At the LDA level, BaSiO3 (space group R-3m) shows a mean atomic volume of 11.4 Å3/atom.

At the HISS level, a (001)-oriented slab of Ba2 Cu1 O8 P2 (~13 Å thick, outermost O replaced by S) shows a largest local magnetic moment (spin contribution) of 0.798 Bohr magnetons.

According to WC, the (100) surface of BaPdP (space group I41md) (10.9 Å film) (remark: doubtful: it includes the strain energy of another functional's geometry) has an E_surf of 0.99 J/m^2.

According to GGA-PBEsol, a neutral N vacancy (next to 2 Ta) in La2TaN3O (space group Immm) (35-atom cell) (remark: doubtful) has a net spin magnetic moment per cell of 0.132 Bohr magnetons and a largest local magnetic moment (spin contribution) of 0.004 Bohr magnetons.

According to HSEsol, the (10-10) surface of Fe6SiGe2 (space group P-62m) (5.6 Å film) (remark: doubtful: it includes the strain energy of another functional's geometry) has an E_surf of 1.59 J/m^2.

At the r²SCAN level, a (110)-oriented wolframite-type nickel(II) tungstate surface (10.6 Å thick film) (remark: not the ground state) shows an electron affinity χ of 6.17 eV.

At the HSE level, a (110)-oriented H6 Li1 Na2 Rh1 surface (space group #225) (5.1 Å thick film) shows an E_vac − E_VBM of 6.00 eV.

At the r2SCAN+rVV10 level, a sheet of SiSb2Te4 (space group R-3m) (2 layers) shows an electron affinity χ of 4.17 eV.

According to GGA-PBEsol, the (001) surface of TlZnCl3 (space group C2/m) (4.9 Å film) has an E_surf of 0.05 J/m^2.

At the SOGGA11 level, the Zn_Co defect (site 1 of 7) in Co7 Ni3 Pd4 (space group #156) (Zn doping level: 3.57%) shows a DOS within ~0.4 eV of EF of 1.280 states/eV per atom, a spin polarisation near the Fermi level of -55.55 %, a net spin magnetic moment per cell of 57.06 Bohr magnetons and a largest local magnetic moment (spin contribution) of 1.789 Bohr magnetons.

According to LDA, a (11-20)-oriented Cu2 Ni1 Pd1 surface (space group #166) (7.8 Å thick film) (remark: doubtful: it includes the strain energy of another functional's geometry) has an E_surf of 2.18 J/m^2.

According to GGA-PBEsol, a (101)-oriented Ca1 Ge1 Ta1 surface (space group #129) (3.6 Å thick film) has a vacuum work function of 2.63 eV.